We ran PBEsol on the point defect V_{Sn} (q = 0) (next to 1 Co and 8 Sn) in Sn8Co (P31m) (27-site supercell) and found that its near-Fermi-level density of states (DOS, window half-width ≈ 0.4 eV) is 0.578 states/eV per atom. We ran PBEsol on the point defect Si_{Ge} (site 1 of 2) in La8Ge5Bi (I-4) (1 of 10 replaced) and found that its near-Fermi-level density of states (DOS, window half-width ≈ 0.4 eV) is 0.645 states/eV per atom.